{"compound": "SiCl4 adsorbed on Si-terminated Mo3Si(110) precovered with 16.3 O per nm²", "system": "1.35 nm² cell", "method": "rev-vdW-DF2", "remark": "the surface itself rearranges; the layer rearranges into a lower form than its reference; the search may have missed a lower arrangement of the layer; may include a further rebuilding of the surface", "longest chlorine-silicon bond length in the adsorbate [Å]": 2.05}